First-principles data

LaAlTiO5 in C2/c, +3% biaxial strain in the (001) plane by r²SCAN -> volume 13.0 Å³ per atom
ordered Hf0.75Ti0.25P in P-3m1 by GGA-PBEsol -> formation energy -1.34 eV per atom